Calculations on iron at the beryllium position in wurtzite beryllium oxide [P63mc, hexagonal] with r2SCAN yield a nearest-neighbour distance d_NN of Fe (neighbour: O), charge +2 of 1.81 angstrom, a displacement of Fe from the lattice site in charge state +2 of 0.28 angstrom, a nearest-neighbour distance d_NN of Fe (neighbour: O), charge 0 of 1.89 angstrom, a displacement of Fe from the lattice site in charge state 0 of 0.05 angstrom, a nearest-neighbour distance d_NN of Fe (neighbour: O), charge -1 of 1.97 angstrom and a displacement of Fe from the lattice site in charge state -1 of 0.02 angstrom.
Calculations on an iron interstitial in α-niobium dioxide [I41/a, tetragonal] with HSE06 (remark: this charge state isn't settled) yield a nearest-neighbour distance d_NN of Fe (neighbour: O), charge +6 of 1.96 angstrom, a nearest-neighbour distance d_NN of Fe (neighbour: O), charge +4 of 1.90 angstrom, a nearest-neighbour distance d_NN of Fe (neighbour: O), charge +3 of 1.98 angstrom, a nearest-neighbour distance d_NN of Fe (neighbour: O), charge +1 of 1.98 angstrom and a nearest-neighbour distance d_NN of Fe (neighbour: O), charge 0 of 1.99 angstrom.